Calculated properties

| Compound | Space group | Method | Result |
|---|---|---|---|
| Ag3RhF7 | Cm | DFT-r2SCAN | electrons per atom (filled shells, Ag 4d) 9.8; band centre from the Fermi level (filled shells, Ag 4d) -1.66 eV; electrons per atom (filled shells, Rh 4d) 6.9; band centre from the Fermi level (filled shells, Rh 4d) -2.53 eV; electrons per atom (filled shells, F 2p) 5.6; band centre from the Fermi level (filled shells, F 2p) -4.46 eV |
| MgAtBr | C2/m | r2SCAN+rVV10 | electrons per atom (filled shells, At 6p) 5.6; band centre from the valence band top (filled shells, At 6p) -1.57 eV; electrons per atom (filled shells, Br 4p) 5.7; band centre from the valence band top (filled shells, Br 4p) -3.01 eV |
| Sr8CuIn2 | C2/m | DFT-r2SCAN | elastic constant (C44) 15.6 GPa; elastic constant (C55) 7.8 GPa; elastic constant (C66) 16.6 GPa; elastic constant (C15) -2.9 GPa; elastic constant (C25) 1.1 GPa; elastic constant (C35) -2.9 GPa |
| NaAgRuF6 | P-31c | DFT-r2SCAN | mean Bader charge (Na) 0.91 e; mean Bader charge (Ag) 0.88 e; mean Bader charge (Ru) 2.18 e; mean Bader charge (F) -0.66 e |